DFT results

Crystal, Case, Functional, Remark, Result
the reaction SiH3SiHSiH3* → SiH3SiH* + SiH3* on Si-terminated hexagonal MoSi2(10-11), -, harmonic transition-state theory on rev-vdW-DF2, "this method missed its lab check on barriers; a lower path, on which other bonds change too, may exist; the barrier may be far too high, as the path may not begin at the reactant's lowest pose", log10 of the forward rate constant in s⁻¹ at 200 °C 7.0; log10 of the forward rate constant in s⁻¹ at 300 °C 7.9; log10 of the forward rate constant in s⁻¹ at 400 °C 8.5
reaction Co(EtCp)* → Co* + (EtCp)* on Si-terminated CoSi2(111), -, harmonic transition-state theory on r2SCAN+rVV10//rev-vdW-DF2, the same calculation in rev-vdW-DF2 missed its lab check on barriers; no saddle was found on the path, "log10 of the forward rate constant in s⁻¹ at 200 °C -2.0; log10 of the forward rate constant in s⁻¹ at 300 °C 0.8; log10 of the forward rate constant in s⁻¹ at 400 °C 2.8; lg(k_rev/s⁻¹) at 300 °C, site-normalised, unit coverages 8.1"
reaction MeCpH* → (MeCp)* + H* on Pt(111), MeCpH: 1-methylcyclopentadiene, harmonic transition-state theory on RPBE//rev-vdW-DF2, -, "log10 of the forward rate constant in s⁻¹ at 200 °C 8.0; log10 of the forward rate constant in s⁻¹ at 300 °C 9.0; log10 of the forward rate constant in s⁻¹ at 400 °C 9.8; lg(k_rev/s⁻¹) at 300 °C, site-normalised, unit coverages 7.4; log10 of the reaction probability per gas-surface collision at 300 °C -4.4"
reaction of adsorbed AlCl with adsorbed H to form adsorbed Al and adsorbed HCl on Mo(110), -, harmonic transition-state theory on RPBE//rev-vdW-DF2, "a lower path, on which other bonds change too, may exist; a much lower path may exist", "log₁₀(k1/s⁻¹), forward step, per site with θ = 1 for each adsorbed reactant, T = 200 °C -21.7; log₁₀(k1/s⁻¹), forward step, per site with θ = 1 for each adsorbed reactant, T = 300 °C -15.3; log₁₀(k1/s⁻¹), forward step, per site with θ = 1 for each adsorbed reactant, T = 400 °C -10.8; lg(k_rev/s⁻¹) at 300 °C, site-normalised, unit coverages 4.4"